Relaxed structures from a DFT study of interstitial F at the Sb core of the 30° Shockley partial in GaSb (F-43m)

They can include metastable forms and reference structures, such as a clean host or a free molecule. Learned potentials proposed many of the starting structures, and made any amorphous part.

The defect in the dipole's cell (FGa288Sb288, charge -1), relaxed in r2SCAN:
577
Lattice="23.1983 -21.2788 1.0439 21.9976 21.2788 -0.9209 0 0 17.3492" pbc="T T T"
Sb 13.515 10.176 -0.394
Ga 16.041 11.05 -0.252
Ga 31.076 11.07 -0.307
Sb 18.596 6.623 -0.203
Sb 26.129 6.623 -0.164
Ga 21.106 7.503 -0.165
Ga 28.624 7.505 -0.22
Sb 21.084 10.16 -0.176
Sb 28.594 10.156 -0.223
Ga 23.59 11.043 -0.169
Sb 16.07 13.716 -0.22
Ga 26.093 14.587 -0.157
Ga 18.648 3.964 -0.133
Ga 26.198 3.97 -0.107
Sb 23.593 13.7 -0.129
Ga 18.594 14.594 -0.143
Sb 26.121 17.242 -0.075
Sb 18.66 17.252 -0.052
Ga 21.182 18.152 -0.022
Ga 16.352 0.378 0.069
Ga 23.828 0.429 0.051
Ga 14.054 -3.074 0.329
Ga 29.065 -3.095 0.262
Sb 31.692 -7.501 0.43
Sb 34.228 -3.876 0.433
Ga 11.613 -6.815 0.512
Ga 34.211 -6.563 0.533
Sb 11.656 -4.208 0.528
Sb 9.083 -7.579 0.648
Ga 6.61 -3.131 0.785
Ga 36.775 -3.036 0.93
Sb 6.627 -0.456 0.972
Ga 4.198 0.478 1.067
Sb 44.596 -0.459 1.187
Ga 42.121 0.445 1.249
Sb 4.565 3.12 1.309
Sb 36.935 -0.39 1.409
Ga 7.125 3.981 1.374
Sb 7.18 6.646 1.477
Ga 37.317 4.057 1.624
Sb 37.355 6.695 1.661
Ga 9.717 7.5 1.682
Ga 12.256 11.095 1.748
Sb 12.357 3.009 1.806
Sb 34.832 3.221 1.827
Ga 32.361 7.566 1.802
Sb 32.343 10.204 1.831
Ga 14.853 3.963 1.927
Sb 14.808 6.626 1.853
Sb 29.887 6.635 1.939
Ga 17.324 7.51 1.949
Sb 17.31 10.171 1.931
Ga 29.946 3.98 2.006
Sb 22.37 6.62 2.012
Ga 24.872 7.502 2.006
Sb 24.842 10.155 1.996
Ga 19.825 11.049 1.989
Ga 27.341 11.037 1.955
Sb 19.84 13.708 2.03
Sb 27.334 13.687 1.991
Sb 10.38 -0.671 2.065
Sb 32.52 -0.435 2.131
Sb 19.934 3.084 2.058
Sb 27.462 3.088 2.064
Ga 22.435 3.966 2.073
Ga 22.351 14.594 2.051
Sb 22.402 17.251 2.141
Ga 24.909 18.15 2.121
Sb 25.134 -0.455 2.209
Ga 12.804 0.38 2.156
Ga 20.079 0.433 2.235
Ga 27.623 0.435 2.166
Sb 17.596 -0.458 2.276
Sb 20.264 -18.168 2.384
Ga 22.768 -17.268 2.351
Sb 22.835 -14.612 2.431
Ga 25.347 -13.727 2.441
Ga 22.831 -6.642 2.439
Sb 22.771 -3.988 2.368
Ga 17.751 -3.107 2.4
Ga 25.272 -3.107 2.372
Ga 17.85 -13.708 2.496
Sb 17.855 -11.06 2.522
Sb 25.37 -11.068 2.472
Ga 20.353 -10.176 2.474
Ga 27.886 -10.188 2.518
Sb 20.33 -7.524 2.456
Sb 27.878 -7.528 2.491
Ga 15.319 -6.662 2.54
Sb 15.275 -4.016 2.483
Sb 30.353 -3.978 2.475
Ga 32.862 -3.052 2.528
Ga 30.393 -6.638 2.572
Ga 10.346 -3.267 2.627
Sb 32.94 -11.097 2.68
Ga 12.852 -10.22 2.666
Sb 12.839 -7.581 2.7
Sb 35.477 -7.502 2.737
Ga 34.81 0.708 2.661
Ga 7.828 -6.712 2.835
Sb 7.847 -4.072 2.897
Ga 38.01 -6.655 2.981
Ga 8.11 0.441 3.02
Sb 38.066 -3.993 3.072
Ga 40.615 -3.128 3.17
Sb 3.036 -0.461 3.237
Ga 0.568 0.454 3.297
Sb 40.889 -0.473 3.404
Ga 38.423 0.394 3.506
Sb 8.43 3.063 3.532
Sb 38.539 3.086 3.736
Ga 11.006 3.868 3.897
Sb 10.995 6.564 3.878
Ga 36.113 7.561 3.851
Sb 13.516 10.176 3.945
Ga 33.626 4.173 3.988
Sb 33.59 6.779 3.983
Ga 13.513 7.494 3.995
Ga 31.095 11.057 4.026
Sb 16.144 3.08 4.145
Sb 18.595 6.624 4.136
Ga 28.634 7.518 4.113
Sb 28.6 10.168 4.113
Ga 16.039 11.058 4.087
Sb 16.06 13.725 4.122
Sb 31.209 3.093 4.158
Ga 18.657 3.966 4.206
Ga 26.201 3.969 4.228
Sb 26.14 6.624 4.17
Ga 21.106 7.505 4.173
Sb 21.086 10.162 4.159
Ga 23.593 11.048 4.168
Sb 23.605 13.705 4.206
Ga 18.584 14.595 4.202
Ga 26.11 14.594 4.178
Ga 31.277 0.411 4.31
Sb 23.71 3.085 4.252
Sb 18.64 17.253 4.3
Sb 26.16 17.253 4.256
Ga 21.16 18.15 4.324
Sb 21.393 -0.453 4.387
Sb 28.807 -0.454 4.39
Ga 16.292 0.431 4.42
Ga 23.877 0.434 4.369
Sb 23.998 -18.162 4.514
Ga 26.521 -17.263 4.529
Ga 21.51 -3.105 4.529
Sb 13.793 -0.482 4.497
Ga 19.022 -17.273 4.573
Sb 19.085 -14.616 4.646
Sb 26.596 -14.606 4.615
Ga 21.585 -13.725 4.608
Sb 21.6 -11.068 4.639
Ga 24.106 -10.184 4.637
Sb 24.09 -7.529 4.617
Ga 26.599 -6.65 4.644
Ga 19.079 -6.646 4.628
Sb 19.022 -3.996 4.562
Sb 26.544 -3.995 4.565
Ga 14.018 -3.126 4.643
Ga 29.049 -3.098 4.606
Ga 29.122 -13.728 4.679
Sb 29.157 -11.062 4.701
Ga 16.608 -10.183 4.704
Sb 16.587 -7.538 4.692
Sb 14.121 -11.086 4.801
Ga 31.683 -10.179 4.821
Sb 31.698 -7.501 4.766
Sb 34.247 -3.879 4.766
Ga 11.555 -6.651 4.856
Ga 34.219 -6.565 4.866
Sb 11.53 -3.986 4.873
Sb 9.077 -7.575 4.986
Ga 6.674 -3.143 5.113
Ga 36.817 -3.08 5.246
Sb 6.909 -0.476 5.232
Ga 34.899 0.702 5.174
Ga 4.414 0.45 5.349
Sb 44.505 -0.46 5.565
Ga 42.03 0.447 5.641
Sb 4.596 3.11 5.635
Sb 37.182 -0.462 5.691
Ga 7.144 3.976 5.697
Sb 7.192 6.642 5.802
Ga 37.345 4.062 5.921
Sb 37.365 6.698 5.996
Ga 9.728 7.492 6.01
Sb 34.875 3.2 6.077
Ga 12.256 11.098 6.085
Sb 12.318 3.019 6.169
Sb 14.797 6.613 6.197
Ga 32.354 7.577 6.186
Sb 32.342 10.213 6.191
Ga 14.845 3.943 6.28
Ga 29.937 3.985 6.304
Sb 22.376 6.624 6.347
Sb 29.881 6.64 6.278
Ga 17.317 7.502 6.288
Ga 24.877 7.503 6.338
Sb 17.308 10.165 6.265
Sb 24.843 10.156 6.332
Ga 19.826 11.044 6.325
Ga 27.342 11.034 6.294
Sb 27.33 13.684 6.335
Sb 32.747 -0.377 6.412
Sb 19.946 3.089 6.394
Sb 27.455 3.089 6.405
Ga 22.445 3.969 6.41
Sb 19.846 13.703 6.362
Ga 22.358 14.594 6.383
Ga 24.923 18.156 6.444
Ga 20.128 0.439 6.531
Ga 27.574 0.435 6.549
Sb 22.415 17.251 6.466
Sb 17.653 -0.456 6.552
Sb 25.097 -0.458 6.573
Sb 20.247 -18.166 6.728
Ga 22.756 -17.266 6.695
Sb 22.769 -3.99 6.712
Ga 17.759 -3.109 6.718
Ga 25.268 -3.109 6.714
Ga 12.563 0.405 6.713
Sb 22.828 -14.61 6.771
Ga 17.858 -13.706 6.83
Ga 25.339 -13.718 6.781
Sb 25.37 -11.06 6.809
Ga 20.355 -10.177 6.815
Sb 20.329 -7.525 6.801
Sb 27.887 -7.516 6.827
Ga 22.829 -6.644 6.781
Sb 15.28 -4.015 6.802
Sb 30.376 -3.954 6.805
Ga 32.891 -3.013 6.85
Sb 17.858 -11.059 6.864
Ga 27.887 -10.178 6.856
Ga 15.326 -6.665 6.862
Ga 30.405 -6.618 6.903
Sb 32.944 -11.102 7.014
Ga 12.853 -10.221 6.969
Sb 12.842 -7.583 6.969
Sb 35.472 -7.5 7.078
Ga 10.315 -3.255 7.148
Ga 7.824 -6.72 7.179
Ga 38.002 -6.65 7.333
Sb 7.824 -4.082 7.271
Sb 38.045 -3.986 7.439
Ga 40.589 -3.116 7.522
Sb 3.108 -0.452 7.494
Ga 7.948 0.467 7.517
Ga 0.634 0.454 7.571
Sb 10.304 -0.67 7.768
Sb 40.764 -0.452 7.802
Ga 38.279 0.484 7.945
Sb 8.396 3.085 7.89
Sb 38.511 3.143 8.088
Sb 10.985 6.578 8.223
Ga 36.11 7.568 8.186
Ga 10.985 3.886 8.264
Ga 33.641 4.01 8.299
Sb 33.626 6.667 8.308
Ga 13.509 7.5 8.335
Sb 13.517 10.179 8.281
Ga 16.043 11.052 8.423
Ga 31.078 11.072 8.367
Sb 16.17 3.084 8.487
Sb 31.175 3.122 8.484
Ga 18.671 3.98 8.542
Sb 18.606 6.635 8.472
Sb 26.13 6.624 8.511
Ga 21.115 7.511 8.51
Ga 28.625 7.506 8.455
Sb 21.088 10.166 8.498
Sb 28.595 10.158 8.452
Ga 23.595 11.048 8.506
Sb 16.071 13.717 8.454
Sb 23.598 13.704 8.546
Ga 18.595 14.595 8.532
Ga 26.098 14.592 8.517
Ga 31.404 0.479 8.555
Sb 23.708 3.084 8.593
Ga 26.2 3.972 8.568
Sb 26.129 17.247 8.598
Sb 18.661 17.253 8.622
Sb 21.346 -0.452 8.741
Sb 28.912 -0.445 8.688
Ga 16.468 0.445 8.723
Ga 23.832 0.43 8.723
Ga 21.184 18.153 8.653
Sb 24.011 -18.162 8.841
Sb 14.026 -0.483 8.767
Ga 19.019 -17.269 8.919
Ga 26.534 -17.266 8.854
Sb 26.602 -14.608 8.941
Ga 21.583 -13.724 8.95
Sb 19.005 -3.989 8.901
Sb 26.556 -3.986 8.901
Ga 21.498 -3.104 8.866
Ga 29.065 -3.095 8.937
Sb 19.08 -14.612 8.988
Ga 29.128 -13.735 9.008
Sb 21.605 -11.067 8.978
Sb 29.158 -11.066 9.034
Ga 16.596 -10.185 9.042
Ga 24.111 -10.181 8.977
Sb 16.57 -7.535 9.033
Sb 24.098 -7.525 8.955
Ga 19.064 -6.643 8.967
Ga 26.608 -6.643 8.98
Ga 14.042 -3.142 8.978
Sb 14.097 -11.062 9.14
Ga 31.68 -10.173 9.149
Sb 31.691 -7.496 9.101
Sb 34.228 -3.875 9.107
Ga 11.616 -6.817 9.186
Ga 34.211 -6.561 9.206
Sb 11.629 -4.205 9.198
Sb 9.084 -7.577 9.324
Ga 6.617 -3.119 9.459
Ga 36.774 -3.036 9.605
Sb 6.671 -0.445 9.641
Ga 4.231 0.476 9.73
Sb 44.596 -0.459 9.862
Ga 42.121 0.445 9.925
Sb 4.571 3.121 9.981
Sb 36.934 -0.39 10.084
Ga 7.128 3.986 10.057
Sb 7.18 6.652 10.147
Ga 37.317 4.057 10.3
Sb 37.355 6.695 10.337
Ga 9.711 7.522 10.341
Ga 12.258 11.1 10.421
Sb 12.361 3.038 10.496
Sb 34.832 3.221 10.502
Sb 14.813 6.636 10.529
Ga 32.362 7.568 10.477
Sb 32.344 10.207 10.507
Ga 14.862 3.974 10.611
Sb 29.888 6.637 10.614
Ga 17.33 7.516 10.626
Sb 17.313 10.176 10.606
Ga 27.344 11.042 10.63
Sb 10.405 -0.646 10.699
Sb 19.941 3.09 10.737
Sb 27.463 3.089 10.74
Ga 22.442 3.97 10.749
Ga 29.947 3.981 10.68
Sb 22.375 6.625 10.688
Ga 24.876 7.506 10.681
Sb 24.845 10.16 10.671
Ga 19.828 11.053 10.664
Sb 19.843 13.712 10.704
Sb 27.339 13.693 10.666
Ga 22.354 14.597 10.725
Sb 32.52 -0.435 10.806
Ga 27.622 0.435 10.842
Sb 22.407 17.253 10.815
Ga 24.915 18.153 10.794
Sb 25.132 -0.454 10.884
Ga 12.792 0.425 10.901
Ga 20.101 0.44 10.909
Ga 22.768 -17.268 11.026
Sb 22.772 -3.987 11.044
Ga 25.273 -3.106 11.047
Sb 17.619 -0.449 10.957
Sb 20.264 -18.168 11.059
Sb 22.835 -14.612 11.106
Ga 25.347 -13.727 11.116
Sb 25.371 -11.068 11.147
Ga 20.353 -10.176 11.149
Sb 20.331 -7.524 11.132
Ga 22.831 -6.641 11.114
Ga 17.755 -3.103 11.07
Ga 17.85 -13.708 11.172
Sb 17.855 -11.06 11.198
Ga 27.886 -10.187 11.192
Sb 27.878 -7.528 11.166
Ga 15.318 -6.658 11.211
Ga 30.393 -6.638 11.246
Sb 15.274 -4.006 11.16
Sb 30.353 -3.978 11.15
Ga 32.862 -3.052 11.203
Sb 32.939 -11.081 11.345
Ga 12.851 -10.211 11.343
Ga 10.35 -3.232 11.307
Ga 34.809 0.708 11.336
Sb 12.836 -7.569 11.381
Sb 35.479 -7.499 11.411
Ga 7.834 -6.702 11.511
Sb 7.854 -4.06 11.571
Ga 38.012 -6.653 11.656
Sb 38.067 -3.991 11.746
Ga 8.162 0.458 11.706
Ga 40.616 -3.127 11.844
Sb 3.053 -0.457 11.9
Ga 0.581 0.453 11.965
Sb 40.889 -0.472 12.079
Ga 38.423 0.394 12.18
Sb 8.442 3.079 12.204
Sb 38.539 3.086 12.41
Sb 10.987 6.613 12.532
Ga 36.112 7.563 12.525
Ga 10.993 3.936 12.566
Sb 13.52 10.184 12.62
Ga 33.626 4.173 12.663
Sb 33.59 6.78 12.658
Ga 13.516 7.505 12.67
Ga 31.097 11.064 12.702
Sb 16.153 3.091 12.825
Sb 31.209 3.093 12.833
Sb 18.599 6.631 12.813
Sb 26.142 6.626 12.846
Ga 21.109 7.509 12.849
Ga 28.635 7.521 12.788
Sb 21.088 10.166 12.834
Sb 28.602 10.172 12.788
Ga 16.042 11.063 12.763
Ga 23.595 11.051 12.843
Sb 16.062 13.729 12.797
Sb 23.711 3.086 12.929
Ga 18.664 3.974 12.886
Ga 26.202 3.971 12.903
Sb 23.607 13.708 12.881
Ga 18.587 14.597 12.877
Ga 26.112 14.598 12.852
Sb 26.165 17.257 12.931
Ga 23.876 0.435 13.046
Ga 31.276 0.411 12.985
Sb 18.642 17.255 12.974
Ga 21.162 18.151 12.997
Sb 21.392 -0.451 13.07
Sb 28.806 -0.454 13.065
Ga 16.334 0.45 13.111
Sb 24.001 -18.162 13.188
Ga 19.023 -17.272 13.247
Ga 26.525 -17.265 13.203
Sb 19.019 -3.992 13.237
Sb 26.544 -3.995 13.24
Ga 21.508 -3.103 13.202
Sb 13.856 -0.473 13.168
Sb 19.085 -14.615 13.321
Sb 26.599 -14.607 13.288
Ga 21.586 -13.725 13.283
Sb 21.601 -11.068 13.315
Ga 24.107 -10.184 13.312
Sb 24.09 -7.528 13.293
Ga 26.6 -6.65 13.319
Ga 19.077 -6.643 13.301
Ga 14.023 -3.119 13.331
Ga 29.049 -3.099 13.281
Ga 29.124 -13.727 13.353
Sb 29.158 -11.062 13.375
Ga 16.607 -10.178 13.377
Sb 16.584 -7.531 13.367
Sb 31.698 -7.5 13.441
Sb 34.247 -3.878 13.441
Sb 14.121 -11.083 13.476
Ga 31.683 -10.177 13.495
Ga 11.553 -6.622 13.537
Ga 34.22 -6.564 13.541
Sb 11.525 -3.951 13.559
F 10.624 0.236 13.608
Sb 9.081 -7.566 13.662
Ga 6.679 -3.135 13.788
Ga 34.899 0.702 13.849
Ga 36.817 -3.08 13.92
Sb 6.923 -0.471 13.899
Ga 4.427 0.445 14.018
Sb 44.512 -0.459 14.233
Ga 42.035 0.447 14.313
Sb 4.598 3.107 14.308
Sb 37.182 -0.461 14.366
Ga 7.144 3.974 14.37
Sb 7.194 6.641 14.476
Ga 37.345 4.062 14.595
Sb 37.365 6.699 14.669
Ga 9.727 7.5 14.684
Sb 12.283 3.111 14.804
Sb 34.875 3.2 14.751
Ga 12.256 11.099 14.76
Ga 12.019 0.48 14.857
Sb 14.793 6.606 14.871
Ga 32.354 7.579 14.86
Sb 17.307 10.164 14.94
Sb 32.342 10.214 14.866
Ga 14.843 3.931 14.965
Ga 29.937 3.986 14.979
Sb 22.375 6.623 15.023
Sb 29.881 6.641 14.952
Ga 17.312 7.501 14.964
Ga 24.876 7.502 15.013
Sb 24.842 10.155 15.007
Ga 19.824 11.043 15
Ga 27.34 11.033 14.969
Sb 19.846 13.703 15.037
Sb 27.327 13.682 15.01
Sb 32.747 -0.377 15.086
Sb 19.944 3.087 15.074
Sb 27.455 3.089 15.08
Ga 22.442 3.969 15.086
Ga 22.357 14.594 15.057
Sb 22.415 17.251 15.141
Ga 24.923 18.157 15.118
Ga 20.12 0.437 15.216
Ga 27.572 0.435 15.224
Sb 17.645 -0.451 15.26
Sb 25.095 -0.458 15.25
Sb 20.249 -18.166 15.402
Ga 22.758 -17.266 15.368
Sb 22.83 -14.61 15.446
Sb 22.766 -3.989 15.387
Ga 17.749 -3.105 15.39
Ga 25.266 -3.109 15.388
Ga 17.857 -13.704 15.503
Ga 25.341 -13.719 15.455
Sb 17.856 -11.056 15.537
Sb 25.371 -11.061 15.484
Ga 20.354 -10.175 15.489
Ga 27.889 -10.179 15.532
Sb 20.327 -7.523 15.475
Sb 27.888 -7.517 15.502
Ga 15.324 -6.656 15.539
Ga 22.827 -6.643 15.456
Sb 15.272 -4.009 15.498
Sb 30.376 -3.956 15.481
Ga 32.891 -3.013 15.525
Ga 12.851 -10.214 15.642
Sb 12.841 -7.576 15.642
Ga 30.407 -6.621 15.58
Sb 32.943 -11.097 15.69
Sb 35.473 -7.499 15.753
Ga 7.82 -6.722 15.855
Sb 7.822 -4.085 15.947
Ga 10.31 -3.248 15.854
Ga 38.003 -6.649 16.008
Sb 38.046 -3.985 16.114
Ga 40.59 -3.115 16.196
Sb 3.109 -0.451 16.163
Ga 0.634 0.454 16.244
Ga 7.908 0.45 16.207
Sb 10.238 -0.676 16.524
Sb 40.767 -0.452 16.474
Ga 38.281 0.484 16.619
Sb 8.384 3.069 16.563
Sb 38.511 3.143 16.762
Ga 10.966 3.886 16.94
Sb 10.979 6.577 16.901
Ga 36.11 7.568 16.858
Ga 33.641 4.011 16.973
Sb 33.626 6.667 16.982
Ga 13.505 7.495 17.009
Ga 31.404 0.478 17.229
Sb 16.155 3.043 17.163
Sb 31.175 3.121 17.158
Sb 13.893 -0.473 17.272
Sb 23.706 3.082 17.268
Sb 21.342 -0.452 17.422
Sb 28.912 -0.446 17.362
Sb 24.012 -18.162 17.516
Ga 26.535 -17.267 17.526
Ga 21.492 -3.104 17.542
Ga 19.019 -17.268 17.593
Sb 26.603 -14.609 17.616
Ga 21.583 -13.724 17.623
Sb 24.097 -7.525 17.629
Ga 19.061 -6.64 17.641
Sb 19 -3.987 17.575
Sb 26.555 -3.986 17.575
Sb 19.08 -14.611 17.661
Ga 29.131 -13.738 17.683
Sb 21.604 -11.067 17.652
Sb 29.159 -11.069 17.71
Ga 16.596 -10.184 17.715
Ga 24.111 -10.181 17.65
Sb 16.568 -7.535 17.707
Ga 26.608 -6.643 17.654
Sb 14.097 -11.063 17.811
Ga 31.682 -10.179 17.831
